Task: estimate the MACE-MPA-0 (machine-learned potential) result for La3Y5O12 (space group Pm).
Answer: atomic volume 14.3 Å^3/atom

Task: estimate the HSEsol result for substitutional Cd on the In site in platinum indium sulfide (Pt2InS3) (space group No. 164) (25% Cd).
Answer: mean density of states in a window of roughly ±0.4 eV centred on EF 0.163 states/eV per atom

Q: What does PBEsol+DMFT give for the (100) surface of LaCoNiP2 (space group I-4m2) (3.8 Å film)?
A: The largest paramagnetic-state d-shell local moment at long times is 0.168 μB, the maximum equal-time d-shell moment is 1.381 μB and the quasiparticle mass enhancement factor m*/mb is 1.238.

Task: estimate the SevenNet-l3i5 (machine-learned potential) result for Mg2Zn8Se2Te5S3 (space group No. 6).
Answer: atomic volume 26.1 Å^3/atom

Task: estimate the r²SCAN result for the (11-20) surface of barium titanium hydride (BaTiH4) (space group No. 166) (5.2 Å film).
Answer: work function Φ 1.70 eV

Task: estimate the HSE06 result for a neutral vacancy on the O sublattice in barium rhodium bismuth oxide (BaRhBiO6) (space group No. 149) (27-atom cell).
Answer: theoretical ε(lowest unoccupied) − ε(highest occupied) 0.797 eV, total spin moment per cell 4 μB and highest spin magnetic moment among all atomic sites 1.106 μB

Task: estimate the PBEsol result for the (100) surface of palladium telluride (PdTe5) (space group No. 10) (10.2 Å film).
Answer: surface energy γ 0.34 J m-2

Q: What does HSE06 give for substitutional Mn on the Cr site in C15 TaCr2 (1 in 16)?
A: The mean density of states in a window of roughly ±0.4 eV centred on EF is 0.673 states/eV per atom.

Q: What does r2SCAN+SOC give for substitutional Ba on the La site in LaNiGa3 intermetallic (space group No. 107) (1 in 5) (remark: doubtful: it includes the strain energy of another functional's geometry)?
A: The energy of substitution is 1.55 eV.

Task: estimate the EAM (force field) result for the (100) surface of Pd3Au intermetallic (space group No. 139) (5.9 Å film).
Answer: surface energy γ 1.46 J m-2

Task: estimate the LDA result for a neutral Ga-on-Sb antisite defect (next to 2 Al and 2 Ga) in Ga5Al2As3Sb4 (space group No. 44) (28-atom cell, from the pure elements) (remark: doubtful: it includes the strain energy of another functional's geometry).
Answer: formation energy E_f 1.47 eV

Q: What does r2SCAN+D3(BJ)-ATM give for Nb4AlGeC2 (11-20) (space group No. 187) (4.7 Å film) (remark: doubtful)?
A: The mean density of states in a window of roughly ±0.2 eV centred on EF is 0.364 states/eV per atom.

Task: estimate the LDA result for barium tin telluride (BaSn2Te3) (space group No. 15) (remark: doubtful).
Answer: harmonic average of the effective mass of holes over crystal directions 0.158 m0

Q: What does SevenNet-l3i5 (machine-learned potential) give for lanthanum bismuth selenide (La3BiSe2) (space group No. 164)?
A: The stiffness matrix element C44 is 45.37 GPa, the Hill-averaged Poisson ratio is 0.320, the polycrystalline longitudinal sound velocity is 3.689 km/s, the transverse acoustic velocity vT in polycrystalline form is 1.900 km/s and the Debye temperature from elastic constants is 201.6 K.

Task: estimate the rev-vdW-DF2 result for Bi substituting for Te (site 3 of 4) in TaMo3S4Te4 (space group Pm) (1 in 8) (remark: doubtful: it includes the strain energy of another functional's geometry).
Answer: energy of substitution 1.07 eV

Task: estimate the GW (G0W0 from r2SCAN) result for a (001) film of Sr2SbBr (about 10 Å thick ({100} on the underlying cubic axes), with Bi for the outermost Sb).
Answer: theoretical bandgap 2.44 eV